First-principles data

| Crystal | Symmetry | Theory | Result |
|---|---|---|---|
| AgTeSe | P-3m1 | DFT (PBEsol) | density 7.60 g/cm³; states at Fermi level 0.46 per eV per atom |
| TiO(OH)<sub>2</sub> | Ima2 | r²SCAN+rVV10 | volume 8.6 Å³ per atom |
| Si2O3I2 | P321 | r²SCAN+rVV10 | highest vibration at Γ, without the longitudinal shift 1101 cm⁻¹; strongest Raman line between 120 and 400 cm⁻¹ 142 cm⁻¹; scattering efficiency of the strongest Raman line between 120 and 400 cm⁻¹ 236.7 10⁻⁹ per cm and steradian; scattering efficiency of all the Raman lines between 120 and 400 cm⁻¹, longitudinal ones aside 320.5 10⁻⁹ per cm and steradian; share of the strongest Raman line between 120 and 400 cm⁻¹ in the spectrum's area 38 % |
| ThPtSi | P6<sub>3</sub>mc | r2SCAN meta-GGA | net moment 0.00 μB per atom |